DFT results

compound	symmetry	case	method	result
ordered InP0.5As0.5	P-4m2	ε_[001] = -1%, uniaxial	GGA-PBEsol	lowest ω_opt(Γ) (< 0 if imaginary) 55.54 1/cm
B1 LaSe	-	-	GGA-PBE	electronic density of states near the Fermi level (within about 0.2 eV) 0.634 states/eV per atom; ⟨vF⟩ 6.517 10⁵ m/s